Simulation summary

* CeOs2 [Fd-3m, No. 227]: r²SCAN reflectivity at 450 nm 61 %, reflectivity at 550 nm 58 %, reflectivity at 633 nm 60 %, reflectivity at 650 nm 62 %